Simulation summary

BLYP run on orthorhombic Ru₅Si₃(1 0 0) (space group Pbam), film thickness 7.8 Å (remark: doubtful: it includes the strain energy of another functional's geometry) finished: surface energy = 1.71 J/m²
PBE run on Ti2SiGe (space group C2/m), (100) surface, 6.5 Å film finished: work function = 3.63 eV
LDA run on monoclinic Sn₂Ge₂S₃Te (space group Pm), two-dimensional structure, 1L finished: theoretical band gap = 0.33 eV
PET-OMat-S (machine-learned potential) run on NiSi2 (space group Fm-3m), Mn substituting for Ni, 1 in 8 finished: substitution energy = -0.03 eV